crystal, symmetry, functional, result
tetragonal Ba-Ag-In-Sn compound BaAgInSn2, I4mm, r²SCAN, bare Drude plasma energy 5.41 eV; lowest principal unscreened plasma frequency 3.55 eV; first (lowest) plasmon energy 10.83 eV; −ε′/ε″ (633 nm) 0.08; solar absorptance of an opaque sample 38 %; visible light transmission (VLT) through a 10 nm film 27 %
hexagonal iron zinc germanide (Fe6ZnGe), P-6m2, r²SCAN, Fe 3d PDOS per atom integrated over occupied states 6.8; barycentre of the filled part of the Fe 3d band referenced to the Fermi energy -2.57 eV; Zn 3d PDOS per atom integrated over occupied states 9.9; barycentre of the filled part of the Zn 3d band referenced to the Fermi energy -7.48 eV; Ge 4s PDOS per atom integrated over occupied states 1.5; barycentre of the filled part of the Ge 4s band referenced to the Fermi energy -9.82 eV
monoclinic rubidium potassium oxide (Rb2K3O3), Cm, r2SCAN+rVV10, atomic volume 28.3 Å^3/atom
tetragonal Au, I4/mmm, r²SCAN, Bader partial charge averaged over Au sites 0.00 e
cubic rhodium sulfide (Rh3S4), Fd-3m, r²SCAN, volume-specific absorption cross-section σ_abs/V of a small sphere in H₂O (400–700 nm) 15 μm²/μm³; volume-specific absorption cross-section σ_abs/V of a small sphere in H₂O (700–1350 nm) 10 μm²/μm³
CsAgThS3, Cmcm, r2SCAN+rVV10, electric field gradient Vzz at Th -16.1 ×10²¹ V/m²; EFG asymmetry parameter η at the Th site 0.78; Th quadrupolar coupling constant CQ (absolute value) 1212 MHz; position of the highest-frequency peak in the thorium NQR spectrum 332 MHz
NaTl3Pu2Se6, C2/m, r2SCAN+rVV10, NN Pu–Se separation 2.81 Å; NN Na–Se separation 2.98 Å; NN Tl–Se separation 3.20 Å
monoclinic SmI3O9, P2_1/c, r²SCAN, Pugh ratio (K/G) 1.65; P-wave velocity VP 3.31 km s⁻¹; transverse elastic wave velocity vt 1.92 km s⁻¹; mean sound speed 2.13 km s⁻¹; θD 252 K; minimum phonon thermal conductivity 0.63 W m-1 K-1